Calculated properties

| formula | space group | system | theory | remark | specific surface energy [J/m2] | measured |
|---|---|---|---|---|---|---|
| MgZn2Be3S6 | Pna21 | (210) surface | r²SCAN | - | 0.55 | - |
| (110)-oriented RhBi3Ag20F32 surface | I-42m | - | r²SCAN | - | 0.34 | - |
| Ti4V2O9 | P-3c1 | (11-23) surface | r²SCAN | - | 1.53 | - |
| Ta3Co2Pd2 | I4/mmm | (107) surface | r²SCAN | - | 2.53 | - |
| (100)-oriented AlNdSrGeO6 surface | P4/n | - | r²SCAN | - | 1.49 | - |
| In3AsSe3 | Cm | (20-1) surface | r2SCAN+rVV10 | may be polar | 0.57 | - |
| (10-11)-oriented Ti3O surface | P63/mmc | - | r²SCAN | - | 2.13 | - |
| Mg2In12Sn10PTe23 | Imm2 | (010) surface | r2SCAN+rVV10 | - | 0.38 | - |
| (20-21)-oriented CuCa2Si3 surface | P6/mmm | - | r²SCAN | - | 1.05 | - |
| (0001)-oriented Bi2Pt2Ir3Sb4 surface | P-3m1 | - | r2SCAN+D4 | - | 0.40 | - |
| (01-12)-oriented Zr2SrN3 surface | P-3m1 | - | PBEsol | - | 1.11 | - |
| (100)-oriented clathrate-I Ge surface | - | - | r²SCAN | may be polar | 0.97 | Ge (Fd-3m): surface energy = 1.06 J/m² ({111} implied) |
| (110)-oriented CuLa15O24 surface | I4/m | - | r²SCAN | - | 1.06 | - |
| (100)-oriented TcVSi4 surface | P21/m | - | r²SCAN | - | 2.19 | - |
| (11-22)-oriented LaP surface | P63/mmc | - | r²SCAN | may be polar | 1.07 | - |
| tetragonal ZrOS | P4/nmm | (001) surface | r²SCAN | - | 0.47 | - |